Crystal; Space group; System; Theory; Result
Mn1 S3 Zn2; Cc, No. 9; at 300 K; r2SCAN; "third-order force as a percentage of the second-order force for classical thermal displacements 21; four-phonon share of heat-carrying phonon scattering in per cent 22"
Mg(VO)2(PO4)2; C2/m; at 300 K; r²SCAN+U; "third-order force as a percentage of the second-order force for classical thermal displacements 13; four-phonon share of heat-carrying phonon scattering in per cent 13; Wigner coherence term as a percentage of total κ_L 4"
Gd2 Ge2 O7; Fd-3m, No. 227; at 600 K; r2SCAN; "third-order force as a percentage of the second-order force for classical thermal displacements 17; four-phonon share of heat-carrying phonon scattering in per cent 17; Wigner coherence term as a percentage of total κ_L 25"
Ag1 As1 S2; R-3, No. 148; at 300 K; r2SCAN; "third-order force as a percentage of the second-order force for classical thermal displacements 21; four-phonon share of heat-carrying phonon scattering in per cent 15; Wigner coherence term as a percentage of total κ_L 24"
Al1 O5 Sr2 V1; Ima2, No. 46; at 600 K; r²SCAN+U; "third-order force as a percentage of the second-order force for classical thermal displacements 21; four-phonon share of heat-carrying phonon scattering in per cent 12; Wigner coherence term as a percentage of total κ_L 25"
ThNF; R-3m; at 600 K; r2SCAN; "third-order force as a percentage of the second-order force for classical thermal displacements 18; four-phonon share of heat-carrying phonon scattering in per cent 8; Wigner coherence term as a percentage of total κ_L 6"
orthorhombic BeSiN2; -; at 300 K; r2SCAN; "third-order force as a percentage of the second-order force for classical thermal displacements 10; four-phonon share of heat-carrying phonon scattering in per cent 2; Wigner coherence term as a percentage of total κ_L 0.00"
Zn2GeSiP4; I-4; at 300 K; r2SCAN; "third-order force as a percentage of the second-order force for classical thermal displacements 15; four-phonon share of heat-carrying phonon scattering in per cent 6; Wigner coherence term as a percentage of total κ_L 0.00"
alpha-Na2PtO3; C2/c, No. 15; at 600 K; r2SCAN; "third-order force as a percentage of the second-order force for classical thermal displacements 23; four-phonon share of heat-carrying phonon scattering in per cent 16; Wigner coherence term as a percentage of total κ_L 11"
spinel CdFe2O4; -; at 300 K; r²SCAN+U; "third-order force as a percentage of the second-order force for classical thermal displacements 17; four-phonon share of heat-carrying phonon scattering in per cent 5; Wigner coherence term as a percentage of total κ_L 6"
LuGaO3; P63cm; at 600 K; r2SCAN; "third-order force as a percentage of the second-order force for classical thermal displacements 21; four-phonon share of heat-carrying phonon scattering in per cent 6; Wigner coherence term as a percentage of total κ_L 11"
Hf1 In1 O6 Ta1; P-31c, No. 163; at 600 K; r2SCAN; "third-order force as a percentage of the second-order force for classical thermal displacements 19; four-phonon share of heat-carrying phonon scattering in per cent 10; Wigner coherence term as a percentage of total κ_L 15"